Simulation summary

At the DFT-r2SCAN level, InGeO3 (No. 15) shows an energy offset between the first and second valence bands of 0.53 eV.
According to r²SCAN+rVV10, Rb5I4Cl (Immm) has an energy offset between the first and second valence bands of 0.00 eV.
At the r²SCAN+rVV10 level, RbNaSiS3 (P-1) shows an energy offset between the first and second valence bands of 0.01 eV.
According to DFT-r2SCAN, Sr2V2O4(SeO3)3 (No. 14) has an energy offset between the first and second valence bands of 0.00 eV.